Computed values

Task: estimate the transition-state theory on PBE0-D3(BJ)//ωB97M-V result for the gas-phase reaction GeH3Br → GeH2 + HBr (remark: not checked against measurements; the saddle lies below the separated products).
Answer: lg(k∞/s⁻¹) at T = 200 °C -8.5, lg(k∞/s⁻¹) at T = 300 °C -4.5 and lg(k∞/s⁻¹) at T = 400 °C -1.7

Task: estimate the transition-state theory on r²SCAN-D4//PBE0-D3(BJ) result for the gas-phase reaction SiH3Me → SiH2 + CH4 (remark: not checked against measurements).
Answer: lg(k∞/s⁻¹) at T = 200 °C -17.4, lg(k∞/s⁻¹) at T = 300 °C -11.9 and lg(k∞/s⁻¹) at T = 400 °C -8.1

Task: estimate the transition-state theory on ωB97M(2)//ωB97M-V result for the gas-phase reaction B(nPr)3 → BH(nPr)2 + propene (remark: not checked against measurements; the saddle lies below the separated products).
Answer: lg(k∞/s⁻¹) at T = 200 °C -1.0, lg(k∞/s⁻¹) at T = 300 °C 1.4 and lg(k∞/s⁻¹) at T = 400 °C 3.1

Task: estimate the transition-state theory on r²SCAN-D4//ωB97M-V result for the gas-phase reaction Mo(O)HBr3 → MoOBr2 + HBr (remark: not checked against measurements; the program warned about an electronic state; the products need a change of spin).
Answer: lg(k∞/s⁻¹) at T = 200 °C 2.4, lg(k∞/s⁻¹) at T = 300 °C 4.4 and lg(k∞/s⁻¹) at T = 400 °C 5.8

Q: What does transition-state theory on ωB97M(2)//PBE0-D3(BJ) give for the gas-phase reaction SnH3(OEt) → SnH2 + EtOH (remark: not checked against measurements)?
A: The lg(k∞/s⁻¹) at T = 200 °C is -8.7, the lg(k∞/s⁻¹) at T = 300 °C is -4.8 and the lg(k∞/s⁻¹) at T = 400 °C is -2.0.

Q: What does transition-state theory on ωB97M-V//PBE0-D3(BJ) give for the gas-phase reaction Mg(OMe)2 → MgH(OMe) + HCHO (remark: not checked against measurements; the saddle lies below the separated products)?
A: The lg(k∞/s⁻¹) at T = 200 °C is -3.6, the lg(k∞/s⁻¹) at T = 300 °C is -0.4 and the lg(k∞/s⁻¹) at T = 400 °C is 1.9.

Task: estimate the transition-state theory on CCSD(T)//PBE0-D3(BJ) result for the gas-phase reaction Ge(NMe2)4 → GeH(NMe2)3 + MeN=CH2 (remark: not checked against measurements).
Answer: lg(k∞/s⁻¹) at T = 200 °C -20.9, lg(k∞/s⁻¹) at T = 300 °C -14.8 and lg(k∞/s⁻¹) at T = 400 °C -10.5

Task: estimate the transition-state theory on r²SCAN-D4//PBE0-D3(BJ) result for the gas-phase reaction Si(nPr)(NMe2)3 → SiH(NMe2)3 + propene (remark: not checked against measurements).
Answer: lg(k∞/s⁻¹) at T = 200 °C -23.3, lg(k∞/s⁻¹) at T = 300 °C -17.0 and lg(k∞/s⁻¹) at T = 400 °C -12.5

Q: What does transition-state theory on ωB97M-V//PBE0-D3(BJ) give for the gas-phase reaction TiCl3(OEt) → TiCl3(OH) + C2H4 (remark: not checked against measurements)?
A: The lg(k∞/s⁻¹) at T = 200 °C is -11.9, the lg(k∞/s⁻¹) at T = 300 °C is -7.4 and the lg(k∞/s⁻¹) at T = 400 °C is -4.2.

Q: What does transition-state theory on ωB97M(2)//PBE0-D3(BJ) give for the gas-phase reaction ZnCl(OMe) → ZnHCl + HCHO (remark: not checked against measurements)?
A: The lg(k∞/s⁻¹) at T = 200 °C is -5.0, the lg(k∞/s⁻¹) at T = 300 °C is -1.8 and the lg(k∞/s⁻¹) at T = 400 °C is 0.5.

Q: What does transition-state theory on PBE0-D3(BJ) give for the gas-phase reaction GaCl2(OtBu) → GaCl2(OH) + Me2C=CH2 (remark: not checked against measurements)?
A: The lg(k∞/s⁻¹) at T = 200 °C is -10.0, the lg(k∞/s⁻¹) at T = 300 °C is -5.8 and the lg(k∞/s⁻¹) at T = 400 °C is -2.8.

Task: estimate the transition-state theory on ωB97M-V//PBE0-D3(BJ) result for the gas-phase reaction SeH(OSiMe3) → Se + SiMe3(OH) (remark: not checked against measurements; the products need a change of spin).
Answer: lg(k∞/s⁻¹) at T = 200 °C -6.2, lg(k∞/s⁻¹) at T = 300 °C -2.8 and lg(k∞/s⁻¹) at T = 400 °C -0.5

Q: What does transition-state theory on r²SCAN-D4//PBE0-D3(BJ) give for the gas-phase reaction GeEt4 → GeHEt3 + C2H4 (remark: not checked against measurements)?
A: The lg(k∞/s⁻¹) at T = 200 °C is -25.7, the lg(k∞/s⁻¹) at T = 300 °C is -18.7 and the lg(k∞/s⁻¹) at T = 400 °C is -13.8.

Task: estimate the transition-state theory on CCSD(T)//PBE0-D3(BJ) result for the gas-phase reaction Sc(NEtMe)3 → ScH(NEtMe)2 + MeN=CHMe (remark: not checked against measurements; the saddle lies below the separated products).
Answer: lg(k∞/s⁻¹) at T = 200 °C -1.2, lg(k∞/s⁻¹) at T = 300 °C 2.5 and lg(k∞/s⁻¹) at T = 400 °C 5.1

Task: estimate the transition-state theory on ωB97M(2)//PBE0-D3(BJ) result for the gas-phase reaction Zr(tBu)(OMe)3 → ZrH(OMe)3 + Me2C=CH2 (remark: not checked against measurements).
Answer: lg(k∞/s⁻¹) at T = 200 °C -2.8, lg(k∞/s⁻¹) at T = 300 °C 0.0 and lg(k∞/s⁻¹) at T = 400 °C 2.0

Task: estimate the transition-state theory on ωB97M-V//PBE0-D3(BJ) result for the gas-phase reaction InCl2(NEtMe) → InHCl2 + MeN=CHMe (remark: not checked against measurements).
Answer: lg(k∞/s⁻¹) at T = 200 °C -3.5, lg(k∞/s⁻¹) at T = 300 °C -0.5 and lg(k∞/s⁻¹) at T = 400 °C 1.6

Task: estimate the transition-state theory on PBE0-D3(BJ) result for the gas-phase reaction BMe2(iPr) → BHMe2 + propene (remark: not checked against measurements; the saddle lies below the separated products).
Answer: lg(k∞/s⁻¹) at T = 200 °C -2.5, lg(k∞/s⁻¹) at T = 300 °C 0.1 and lg(k∞/s⁻¹) at T = 400 °C 1.9

Task: estimate the transition-state theory on CCSD(T)//PBE0-D3(BJ) result for the gas-phase reaction InEt → InH + C2H4 (remark: not checked against measurements).
Answer: lg(k∞/s⁻¹) at T = 200 °C 1.0, lg(k∞/s⁻¹) at T = 300 °C 3.1 and lg(k∞/s⁻¹) at T = 400 °C 4.6

Task: estimate the transition-state theory on ωB97M(2)//PBE0-D3(BJ) result for the gas-phase reaction Ge(OMe)4 → GeH(OMe)3 + HCHO (remark: not checked against measurements).
Answer: lg(k∞/s⁻¹) at T = 200 °C -17.3, lg(k∞/s⁻¹) at T = 300 °C -11.8 and lg(k∞/s⁻¹) at T = 400 °C -8.0

Task: estimate the transition-state theory on ωB97M(2)//PBE0-D3(BJ) result for the gas-phase reaction B(nBu)Cl2 → BHCl2 + C4H8 (C4H8: 1-butene) (remark: not checked against measurements).
Answer: lg(k∞/s⁻¹) at T = 200 °C -4.9, lg(k∞/s⁻¹) at T = 300 °C -1.8 and lg(k∞/s⁻¹) at T = 400 °C 0.4

Task: estimate the transition-state theory on ωB97M(2)//PBE0-D3(BJ) result for the gas-phase reaction Ti(C5Me5)(OiPr)3 → Ti(C5Me5)(OH)(OiPr)2 + propene (remark: not checked against measurements).
Answer: lg(k∞/s⁻¹) at T = 200 °C -14.5, lg(k∞/s⁻¹) at T = 300 °C -9.6 and lg(k∞/s⁻¹) at T = 400 °C -6.1

Task: estimate the transition-state theory on r²SCAN-D4//PBE0-D3(BJ) result for the gas-phase reaction MoHCl4 → MoCl3 + HCl (remark: not checked against measurements; the products need a change of spin).
Answer: lg(k∞/s⁻¹) at T = 200 °C 1.0, lg(k∞/s⁻¹) at T = 300 °C 3.3 and lg(k∞/s⁻¹) at T = 400 °C 4.9

Task: estimate the transition-state theory on ωB97M(2)//PBE0-D3(BJ) result for the gas-phase reaction As(OiPr)3 → AsH(OiPr)2 + Me2CO (remark: not checked against measurements).
Answer: lg(k∞/s⁻¹) at T = 200 °C -10.3, lg(k∞/s⁻¹) at T = 300 °C -6.2 and lg(k∞/s⁻¹) at T = 400 °C -3.3

Task: estimate the transition-state theory on CCSD(T)//PBE0-D3(BJ) result for the gas-phase reaction SiH3(OMe) → SiH2 + MeOH (remark: not checked against measurements).
Answer: lg(k∞/s⁻¹) at T = 200 °C -22.2, lg(k∞/s⁻¹) at T = 300 °C -15.9 and lg(k∞/s⁻¹) at T = 400 °C -11.5